Computed values

r²SCAN+rVV10 run on monoclinic C2H2N8O3Pb (C2/c) finished: mean phonon frequency (Pb) = 64 cm-1, mean phonon frequency (C) = 944 cm-1, mean phonon frequency (O) = 424 cm-1, mean phonon frequency (N) = 746 cm-1, mean phonon frequency (H) = 1653 cm-1
r²SCAN + SOC run on In2S3 (I41md), electrons finished: Seebeck coefficient at 900 K (doping 1e+18 per cm³) = -490 μV/K, Seebeck coefficient at 900 K (doping 1e+19 per cm³) = -296 μV/K, Seebeck coefficient at 900 K (doping 1e+20 per cm³) = -125 μV/K